r²SCAN predicts that Y4Ga2O (I4/mmm) has a stiffness coefficient c11 of 171 GPa, a stiffness coefficient c12 of 42.3 GPa, a stiffness coefficient c13 of 36.4 GPa, a stiffness coefficient c33 of 131 GPa, a stiffness coefficient c44 of 42.3 GPa and a stiffness coefficient c66 of 59.4 GPa. r²SCAN gives Ca3Ir4Sn13 (Pm-3n) a stiffness coefficient c11 of 158 GPa, a stiffness coefficient c12 of 49.8 GPa and a stiffness coefficient c44 of 24.9 GPa. r²SCAN+rVV10 predicts that SrSiAs2 (I-42d) has a stiffness coefficient c11 of 124 GPa, a stiffness coefficient c12 of 47.9 GPa, a stiffness coefficient c13 of 33.3 GPa, a stiffness coefficient c33 of 50.6 GPa, a stiffness coefficient c44 of 22.9 GPa and a stiffness coefficient c66 of 16.0 GPa. r²SCAN predicts that BaPd2In3 (Cmcm) has a stiffness coefficient c11 of 72.4 GPa, a stiffness coefficient c12 of 60.2 GPa, a stiffness coefficient c13 of 44.3 GPa, a stiffness coefficient c22 of 113 GPa, a stiffness coefficient c23 of 56.6 GPa and a stiffness coefficient c33 of 111 GPa.